Simulation summary

[HSE06] Sr3V1.5Mn0.5O7 in I4/mmm, chemically disordered alloy: computed band gap = 1.9 eV
[HSE06] w-AlN, (S_N + Hf_Al) complex: binding energy (positive if they attract) (Hf_Al(+1) + S_N(+1) → Hf_Al–S_N(+2)) = -0.77 eV, binding energy (positive if they attract) (Hf_Al(0) + S_N(+1) → Hf_Al–S_N(+1)) = 0.36 eV, binding energy (positive if they attract) (Hf_Al(0) + S_N(0) → Hf_Al–S_N(0)) = 1.05 eV
[HSE06] cubic BaSnO3 in Pm-3m, (110) surface, ending in half a plane of O over BaSnO, from the bulk band edges: electron affinity = 5.0 eV; vs measured: BaSnO3 (Pm-3m): electron affinity 3.91 eV
[HSE06] Y2MoO6 in C2/c, (010) surface, ending in 2 O over 2 O, 2 O and Y, from the bulk band edges: ionization energy = 7.8 eV
[r²SCAN] monoclinic CsLiCN2 in P2/c: volume = 16 Å³ per atom
[r²SCAN] CaPt1.3Zn3.7 in P6/mmm, chemically disordered alloy: volume = 17 Å³ per atom
[r2SCAN with HSE06 band edges] chalcopyrite AgInS2 in I-42d, S_In, growth conditions giving the lowest defect formation energy: formation energy with Fermi level in mid gap = 2.31 eV
[r²SCAN] Np2Se5 in P42/nmc, (101) surface, ending in half a plane of Se over NpSe: tensile surface stress averaged over directions = 1.5 N/m